compound, space group, case, method, remark, base-10 logarithm of the solid solubility of chlorine at 100 °C in atoms per matrix atom, base-10 logarithm of the solid solubility of chlorine at 400 °C in atoms per matrix atom, base-10 logarithm of the solid solubility of chlorine at 800 °C in atoms per matrix atom
cubic TiC, Fm-3m, "Cl(i), Cl takes a site of C and pushes that atom out, under 1 bar each of HCl and H2, if no compound forms", RPBE on rescaled r2SCAN geometries, "not checked against measurements; the lowest interstitial has a host atom off its site, which may take a high barrier to reach", -69.3, -40.2, -26.6
trigonal Nb2N, P-31m, "Cl(i), Cl takes a site of N and pushes that atom out, under 1 bar each of HCl and H2, if no compound forms", PBEsol on rescaled r2SCAN geometries, "not checked against measurements; the lowest interstitial has a host atom off its site, which may take a high barrier to reach; in the undisturbed crystal it would dissolve less, bind to vacancies more strongly and perhaps move faster", -64.3, -38.0, -25.7